PtNi3Ge4 (#6) was studied in DFT (PBE), where its density of states within about 0.2 eV of the Fermi energy equals 0.333 states/eV per atom.
Ni3Zn3GaSb (#38) (at 8 GPa) was studied in LAK, where its density of states within about 0.2 eV of the Fermi energy equals 0.358 states/eV per atom.
Within rSCAN, Cr2AlAs (#4) is found to have a density of states within about 0.2 eV of the Fermi energy of 0.800 states/eV per atom, a spin polarization ratio near the Fermi energy of 16.32 % and a maximum atom-resolved spin moment of 1.962 μ_B.
TaVSe5 (#107) (at 4 GPa) was studied in DFT (PBEsol), where its density of states within about 0.2 eV of the Fermi energy equals 0.615 states/eV per atom.
PtPdSn2 (#164) was studied in optB86b-vdW, where its density of states within about 0.2 eV of the Fermi energy equals 0.424 states/eV per atom and its mean carrier speed at the Fermi energy equals 8.676 10⁵ m/s.
Within DFT (PBEsol), TiNb3Al2C2 (#156) (+1.2% biaxial strain in the (0001) plane) is found to have a density of states within about 0.2 eV of the Fermi energy of 0.408 states/eV per atom and a mean in-plane normal stress in the tension-positive convention of 3.849 GPa.
Within DFT (r2SCAN), Sr2HfRuO6 (P4/mmm) (at 10 GPa) is found to have a density of states within about 0.2 eV of the Fermi energy of 0.413 states/eV per atom.
Within DFT (r2SCAN), CrMn2GaN (P4/mmm) (remark: doubtful) is found to have a density of states within about 0.2 eV of the Fermi energy of 0.554 states/eV per atom, a spin polarization ratio near the Fermi energy of -7.78 % and a maximum atom-resolved spin moment of 2.706 μ_B.
rhombohedral Sb (-0.5% uniaxial strain along [11-20]) was studied in DFT (PBEsol) (remark: doubtful), where its density of states within about 0.2 eV of the Fermi energy equals 0.090 states/eV per atom.
Within DFT (PBE), fcc Ti is found to have a density of states within about 0.2 eV of the Fermi energy of 1.720 states/eV per atom and a mean carrier speed at the Fermi energy of 3.376 10⁵ m/s.
NiAs-type NiSb was studied in DFT (r2SCAN), where its density of states within about 0.2 eV of the Fermi energy equals 0.452 states/eV per atom and its mean carrier speed at the Fermi energy equals 6.592 10⁵ m/s.
Hf3ZrC4 (#166) (-2.25% uniaxial strain along [0001], other dimensions held) was studied in DFT (PBE), where its density of states within about 0.2 eV of the Fermi energy equals 0.139 states/eV per atom, its E(ε) − E(0) equals 9.550 meV atom⁻¹ and its σ_uniaxial (tensile > 0) equals -10.58 GPa.